One F atom captured by the Ta monovacancy in Ta₂AlC (P6₃/mmc) (F next to 3 Al and 1 Ta, including the vacancy's formation, F taken from F2 gas, removed Ta referred to the pure element) was studied in r2SCAN (remark: not checked against measurements), where its dissolution energy neglecting zero-point vibrations equals 0.01 eV and its heat of solution with zero-point correction equals 0.03 eV.
Within PBEsol, the Ga₂O₃ analogue of monolayer α-In₂Se₃ (in a form with sixfold metals and the middle anion off-centre, on its own relaxed lattice) (remark: not checked against measurements) is found to have a ΔE relative to the polar phase of 50.75 meV per 5-atom cell.
An O atom (bonded to 3 Ga; 2.57 Å from the defect) at an O vacancy holding two H (charge 0; as two H on metals; the missing O was bonded to 3 Ga; nearest metals Ga at 2.0 Å, Ga at 2.1 Å, Ga at 2.5 Å, Ga at 3.4 Å and In at 3.5 Å) in amorphous indium-gallium oxide (1:5 In:Ga) was studied in r2SCAN (remark: such values missed their lab check; a learned potential made the glass), where its nuclear quadrupole coupling constant C_Q of ¹⁷O equals 5.56 MHz and its quadrupolar asymmetry parameter ηQ equals 0.27.
a near-interface Se vacancy with one extra H atom in the a-Al₂O₃/1L WSe₂ stack (1.6 Å into the monolayer WSe2 from interface 1) was studied in r2SCAN+rVV10 (remark: one site in one model; the passivant doesn't stay bonded at the defect; the defect moves or rebonds away from this site; its depth differs with its charge; this method missed its lab check), where its O–H separation at charge state +1 equals 0.963 Å, its harmonic wavenumber of the O-H stretching vibration for charge state +1 equals 3794 1/cm, its anharmonic O–H stretching frequency, charge state +1 equals 3621 1/cm, its harmonic O–D stretching frequency, charge state +1 equals 2762 1/cm and its anharmonic O-D LVM wavenumber, q = +1 equals 2669 1/cm.
The reaction GaCl2* → GaCl* + Cl* (decomposition of an adsorbed fragment; the group's Cl moves to a surface In atom that is three or more bonds from its site, and its Ga atom bonds to a surface N atom that is two bonds from its site) at two bonded surface atoms (In-H and N-GaCl2) on otherwise uncovered (101̄0) surface of InN (1.61 nm² cell) was studied in RPBE//r2SCAN+rVV10 (remark: r2SCAN+rVV10 missed its lab check on barriers; the surface rearranged as it relaxed), where its reaction barrier referenced to the starting point of the path equals 0.17 eV and its activation energy for the back reaction equals 0.14 eV.
One impact of a neutral 5 eV H atom on a-Si₃N₄ with F and NH after structural rearrangement (incident along the normal, on a line that passes 1.77 Å from H 0.7 Å above the top and 1.30 Å from N at the top, slab at 0 K, depths below the host's highest atom, negative above it) was studied in r2SCAN molecular dynamics (remark: one trajectory, not a mean; a learned potential made the glass), where its nearest-neighbor distance dNN of the projectile at 12.4 fs equals 1.27 Å, its nearest-neighbor distance dNN of the projectile at 14.7 fs equals 1.40 Å, its nearest-neighbor distance dNN of the projectile at 19.4 fs equals 1.75 Å, its nearest-neighbor distance dNN of the projectile at 26 fs equals 1.71 Å, its nearest-neighbor distance dNN of the projectile at 33.1 fs equals 1.81 Å and its nearest-neighbor distance dNN of the projectile at 37.5 fs equals 2.87 Å.
H₂O₂* → OOH* + H* over Mo(110) carrying 1.1 PhMe/nm² (1.75 nm² cell) was studied in r2SCAN+rVV10//rev-vdW-DF2 (remark: the same calculation in rev-vdW-DF2 missed its lab check on clean surfaces' barriers; only an estimate, as no saddle converged; a reactant or product has no intact minimum; the clean surface's cell may differ in width; the clean surface's value is doubtful), where its transition-state destabilisation relative to the clean surface, both energies referenced to the gas (positive = less stable) equals 0.03 eV.
Within ωB97M-V//r2SCAN+rVV10, the reaction Sc(CH3COO)2* + F* + CH3COOH(g) → Sc(CH3COO)3* + HF(g) at a top Sc atom (originally bonded to 5 F) on five-coordinate site of ScF₃(100) (1.62 nm² cell) (remark: not checked against measurements; a state may be metastable; includes a rearrangement of the surface) is found to have a ligand-uptake reaction energy of 0.13 eV.